When the S_As defect (next to 3 As and 1 Fe) in FeAs4 in C2/m (1 of 24 replaced) is calculated with r2SCAN (remark: doubtful: the reference from which the result counts may be unsound), the substitution energy is 0.70 eV. We ran MACE-MPA-0 (machine-learned potential) on the Bi_V defect in Rb2VAs2 in Ibam (1 of 6 replaced) and found that its substitution energy is 0.87 eV.